DFT results

orthorhombic MoSi₆W₂ (space group Immm) / SevenNet-0 (machine-learned potential) / lowest optical phonon frequency at Γ (imaginary shown as negative): 77.02 cm⁻¹
hexagonal C₂Nb₄PS (space group P-6m2) / PBE / lowest optical phonon frequency at Γ (imaginary shown as negative): 100.9 cm⁻¹
rhombohedral Al₅As₄P (space group R3m) / PET-MAD-S 1.6 (machine-learned potential) / lowest optical phonon frequency at Γ (imaginary shown as negative): 53.32 cm⁻¹
monoclinic NiPd₃ (space group C2/c) / MACE-MPA-0 (machine-learned potential) / lowest optical phonon frequency at Γ (imaginary shown as negative): 74.55 cm⁻¹
rhombohedral In₂PSb (space group R3m) / PET-MAD-S 1.6 (machine-learned potential) / lowest optical phonon frequency at Γ (imaginary shown as negative): 44.50 cm⁻¹
AgCuAl (space group P3m1) / EAM (force field) / lowest optical phonon frequency at Γ (imaginary shown as negative): 77.66 cm⁻¹
rhombohedral AgAl₂Ni (space group R-3m) / MACE-MPA-0 (machine-learned potential) / lowest optical phonon frequency at Γ (imaginary shown as negative): 59.62 cm⁻¹
rhombohedral Al₂GaIn₂P₅ (space group R3m) / PBE / lowest optical phonon frequency at Γ (imaginary shown as negative): 44.15 cm⁻¹
orthorhombic MoSi₈W₃ (space group Cmmm) / PET-OMAD-S (machine-learned potential) / lowest optical phonon frequency at Γ (imaginary shown as negative): 122.6 cm⁻¹
orthorhombic HfSiTa (space group Fmmm) / MACE-MPA-0 (machine-learned potential) / lowest optical phonon frequency at Γ (imaginary shown as negative): 70.08 cm⁻¹
orthorhombic BiI₂SbSe₂ (space group Pmc2₁) / PET-OMAD-S+D3(BJ) (machine-learned potential) / lowest optical phonon frequency at Γ (imaginary shown as negative): 35.09 cm⁻¹
monoclinic Al₄O₈Si (space group C2/m) / rigid-ion Morse (force field) / lowest optical phonon frequency at Γ (imaginary shown as negative): -90.48 cm⁻¹
orthorhombic Ge₃Si₂Sn (space group Imm2) / PBEsol / lowest optical phonon frequency at Γ (imaginary shown as negative): 61.48 cm⁻¹
InGa2B2P5 (space group I-4m2) / PBEsol / lowest optical phonon frequency at Γ (imaginary shown as negative): 66.63 cm⁻¹
rhombohedral GaInS₂ (space group R3m) / rev-vdW-DF2 / lowest optical phonon frequency at Γ (imaginary shown as negative): 58.39 cm⁻¹
monoclinic CoFe₃Ni₂ (space group C2/m) / SevenNet-0 (machine-learned potential) / lowest optical phonon frequency at Γ (imaginary shown as negative): 114.0 cm⁻¹
monoclinic SSe₅Zn₆ (space group Cm) / PBE / lowest optical phonon frequency at Γ (imaginary shown as negative): 54.88 cm⁻¹
monoclinic Bi₄SSe₅ (space group C2/m) / PET-OMat-S+D3(BJ) (machine-learned potential) / lowest optical phonon frequency at Γ (imaginary shown as negative): 39.61 cm⁻¹
RbLaCl4 (space group R-3m) / PBE / lowest optical phonon frequency at Γ (imaginary shown as negative): 47.28 cm⁻¹ / ⟨ε_∞⟩: 2.952
AgCu (space group R-3m) / EAM (force field) / lowest optical phonon frequency at Γ (imaginary shown as negative): 90.27 cm⁻¹
tetragonal NRuTa (space group P4/nmm) / PET-MAD-S 1.6 (machine-learned potential) / lowest optical phonon frequency at Γ (imaginary shown as negative): 88.08 cm⁻¹
tetragonal N₅Sc₄Y (space group I4/mmm) / PET-OMAD-S (machine-learned potential) / lowest optical phonon frequency at Γ (imaginary shown as negative): 135.2 cm⁻¹
monoclinic AsBrSb₄Te₄ (space group Cm) / MACE-MPA-0+D3(BJ) (machine-learned potential) / lowest optical phonon frequency at Γ (imaginary shown as negative): 40.46 cm⁻¹
tetragonal AgCuIn₄ (space group I422) / PBE / lowest optical phonon frequency at Γ (imaginary shown as negative): 54.36 cm⁻¹